DFT results

titanium [P6₃/mmc], (0001) intrinsic stacking fault with ...ABABCACA... stacking, 2% biaxial tensile strain in the plane by LDA on r²SCAN geometries (remark: not checked against measurements) → fault energy per unit area 356 mJ/m²
SiC [P63mc], inclusion of four cubically stacked layers on (0001), both faces together by PBEsol on r²SCAN geometries (remark: not checked against measurements) → fault energy per unit area -43.8 mJ/m²
(111) ISF in zb-Zn₀.₈₃₃Be₀.₁₆₇Se (random alloy), local composition same as the bulk alloy (unsegregated) by HSE06 on r²SCAN geometries (remark: the same calculation in r2SCAN missed its lab check) → fault energy 15.9 mJ/m²
AlSb [F-43m], coherent twin boundary on (111), a rotation twin, with 10×10²⁰ free holes per cm³ by PBEsol on r²SCAN geometries (remark: not checked against measurements) → fault energy per unit area 8.3 mJ/m²
NiAl [Pm-3m], antiphase boundary on (110), with a shift of 1/2[1-11], after sliding sideways from the ideal structure by RPBE on r²SCAN geometries (remark: the same calculation in r2SCAN missed its lab check) → fault energy per unit area 449 mJ/m²
Cu₃Au [Pm3̄m], (111) CTB by RPBE on r²SCAN geometries (remark: not checked against measurements) → fault energy per unit area 25.9 mJ/m²
indium antimonide [F4̄3m], (110) antiphase boundary, with in-plane displacement from the ideal configuration, normal strain ε_⊥ = +3%, including work against constant σ_⊥ by PBEsol on r²SCAN geometries (remark: not checked against measurements) → fault energy per unit area 181 mJ/m²
zinc telluride [F4̄3m], (110) antiphase boundary, hole-doped to 2×10²⁰ free carriers/cm³, after lateral sliding from ideal registry by PBEsol on r²SCAN geometries (remark: not checked against measurements) → fault energy per unit area 1039 mJ/m²
Ta [Im-3m], coherent twin boundary on (112), after sliding sideways from the ideal structure, under 3% tensile strain along the plane's normal, counting the work against that constant stress by LDA on r²SCAN geometries (remark: not checked against measurements) → fault energy per unit area 250 mJ/m²
zinc sulfide [F4̄3m], (111) CTB, rotational twin, p-type, carrier concentration 2×10^20 cm^-3 by r2SCAN (remark: not checked against measurements) → fault energy per unit area 6.0 mJ/m²
AlAs [F-43m], extrinsic stacking fault on (111) by PBEsol on r²SCAN geometries (remark: not checked against measurements) → fault energy per unit area 15.2 mJ/m²
cadmium selenide [F4̄3m], (110) antiphase boundary, after shear displacement parallel to the boundary plane, starting from the ideal structure by HSE06 on r²SCAN geometries (remark: not checked against measurements) → fault energy per unit area 1456 mJ/m²